Computed values

Formula	Theory	Remark	Excess energy of the grain boundary per unit area [J m-2]
asymmetric 27.8° grain boundary (2 -8 7)/(-10 4 1) (Σ13) in bcc Mo	RPBE	not checked against measurements	1.94